Simulation summary

Experiment gives BN (P63/mmc) a formation enthalpy of -59.97 kcal/mol, or -1.3 eV/atom (hexagonal, 298 K, fluorine combustion calorimetry). HSE06 gives boron nitride (P6<sub>3</sub>/mmc, No. 194) a formation energy of -1.33 eV/atom.
r²SCAN+rVV10 gives CuZnTlP4 (I-4m2) a formation energy of -0.07 eV/atom.
r²SCAN+rVV10 predicts that AsSbSiZn (Cc, No. 9) has a formation energy of -0.12 eV/atom.
r²SCAN+rVV10 predicts that K2(BF4)F (C2/m) (no spin) has a formation energy of -3.14 eV/atom.
r2SCAN gives beryllium tantalum nitride (Be<sub>2</sub>TaN<sub>2</sub>) (P-3m1, No. 164) a formation energy of -0.90 eV/atom.
r2SCAN predicts that monoclinic AgAlWO5 (silver aluminum tungsten oxide) (No. 9) has a formation energy of -2.19 eV/atom.
r2SCAN gives potassium barium scandium fluoride (KBaScF<sub>6</sub>) (P3, No. 143) a formation energy of -4.00 eV/atom.
r²SCAN+rVV10 gives Tl2Ag2SnTe4 (C222) a formation energy of -0.14 eV/atom.
optB86b-vdW gives tungsten molybdenum telluride (WMoTe<sub>4</sub>) (P-6m2, No. 187) a formation energy of -0.15 eV/atom.
r2SCAN gives lanthanum osmium aluminum boride (LaOs<sub>2</sub>Al<sub>2</sub>B) (P4/mmm, No. 123) a formation energy of -0.59 eV/atom.
r²SCAN+rVV10 gives potassium nickel telluride (K<sub>2</sub>NiTe<sub>2</sub>) (Immm, No. 71) a formation energy of -0.78 eV/atom.
r²SCAN+rVV10 gives ThCl2 (R-3m) a formation energy of -2.12 eV/atom.
r2SCAN gives the Li-Pt-In compound LiPt<sub>4</sub>In<sub>4</sub> (R-3m, No. 166) a formation energy of -0.60 eV/atom.
r2SCAN predicts that Ti2BC (Cmcm) has a formation energy of -0.95 eV/atom.
r²SCAN+rVV10 gives Li2PdH4 (Cmce) a formation energy of -0.35 eV/atom.
r²SCAN+rVV10 gives beta-rubidium silanide a formation energy of -0.20 eV/atom.